Mg2PbBi2 (space group P-3m1) | r²SCAN+rVV10, averaged at 300 K | average effective mass of holes 0.33 m0
mercury(I) molybdate (space group Cmcm, orthorhombic) | r²SCAN, averaged at 300 K | average effective mass of holes 0.98 m0
CuScSeS (space group C2/m) | a calculation of effective masses (r²SCAN on HSE06's structure, without spin-orbit coupling) | average effective mass of holes 0.48 m0 | electron effective mass for density of states calculations 3.28 m0 | m*$_{e}$ along the lightest axis 0.66 m0 | largest principal value of the conduction-band effective mass tensor 3.00 m0 | vertical energy gap from the conduction band edge to the next band up 0.34 eV | valence-band DOS effective mass 0.57 m0
Sr2Cu2CoO2Se2 (space group I4/mmm) | r²SCAN, averaged at 300 K | average effective mass of holes 1.19 m0
Ag1 Au1 H6 K2 (space group I4/mmm, tetragonal) | a calculation of effective masses (r²SCAN on HSE06's structure, without spin-orbit coupling) | average effective mass of holes 0.36 m0 | electron effective mass for density of states calculations 5.04 m0 | m*$_{e}$ along the lightest axis 0.52 m0 | largest principal value of the conduction-band effective mass tensor 1.20 m0 | vertical energy gap from the conduction band edge to the next band up 1.22 eV | valence-band DOS effective mass 1.01 m0
As2 Se6 Sn1 Tl2 (space group P$\bar{3}$, trigonal) | r²SCAN, averaged at 300 K | average effective mass of holes 0.93 m0
Au2 Ba5 O8 (space group I4/mmm, tetragonal) | r²SCAN, averaged at 300 K | average effective mass of holes 2.06 m0
As1 S4 Tl1 (space group Pnc2, orthorhombic) | r²SCAN, averaged at 300 K | average effective mass of holes 0.55 m0
Ge1 I2 Y2 (space group P$\bar{3}$m1, trigonal) | r²SCAN+rVV10, averaged at 300 K | average effective mass of holes 0.97 m0
Br2 I2 Mn1 Na2 (space group Cmmm, orthorhombic) | r²SCAN+U, averaged at 300 K | average effective mass of holes 1.01 m0
As1 Cl1 Ga2 Se1 (space group Pmn2$_{1}$, orthorhombic) | r²SCAN, averaged at 300 K | average effective mass of holes 0.33 m0
B1 Hg2 O3 (space group P$\bar{1}$, triclinic) | r²SCAN+D4, averaged at 300 K | average effective mass of holes 1.52 m0
3R-zirconium(II) chloride (space group R3m, rhombohedral) | r²SCAN+rVV10, averaged at 300 K | average effective mass of holes 0.701 m0
C1 I2 Lu2 (space group R$\bar{3}$m, rhombohedral) | r²SCAN+D4, averaged at 300 K | average effective mass of holes 0.62 m0
Ca1 Ge1 Te2 (space group R$\bar{3}$m, rhombohedral) | r²SCAN+rVV10, averaged at 300 K | average effective mass of holes 0.84 m0
Ga1 P1 Se3 (space group R$\bar{3}$, rhombohedral) | a calculation of effective masses (r²SCAN on HSE06+D3's structure, without spin-orbit coupling) | average effective mass of holes 1.29 m0 | electron effective mass for density of states calculations 3.01 m0 | m*$_{e}$ along the lightest axis 0.47 m0 | largest principal value of the conduction-band effective mass tensor 2.32 m0 | vertical energy gap from the conduction band edge to the next band up 0.18 eV | valence-band DOS effective mass 3.31 m0
As1 Mg3 Na1 Si1 (space group P4/nmm, tetragonal) | a calculation of effective masses (r²SCAN on HSE06's structure, without spin-orbit coupling) | average effective mass of holes 0.50 m0 | electron effective mass for density of states calculations 0.61 m0 | m*$_{e}$ along the lightest axis 0.28 m0 | largest principal value of the conduction-band effective mass tensor 3.96 m0 | vertical energy gap from the conduction band edge to the next band up 0.43 eV | valence-band DOS effective mass 2.54 m0
O1 S1 Sn2 (space group P4/nmm, tetragonal) | r²SCAN, averaged at 300 K | average effective mass of holes 1.01 m0
Al2 K2 O7 Sb2 (space group P$\bar{3}$m1, trigonal) | r²SCAN, averaged at 300 K | average effective mass of holes 3.18 m0
I7 La1 Mg2 (space group C2/m, monoclinic) | r²SCAN+rVV10, averaged at 300 K | average effective mass of holes 1.68 m0
Ac1 Bi2 Li3 (space group P$\bar{3}$m1, trigonal) | r²SCAN+rVV10, averaged at 300 K | average effective mass of holes 0.31 m0
TeO3 (space group R-3c) | r²SCAN, averaged at 300 K | average effective mass of holes 3.47 m0
Ba1 F1 Mn1 Sb1 (space group P4/nmm, tetragonal) | r²SCAN+rVV10, averaged at 300 K | average effective mass of holes 0.63 m0
Ga1 Ge1 O5 Y1 (space group Pbam, orthorhombic) | r²SCAN, averaged at 300 K | average effective mass of holes 5.96 m0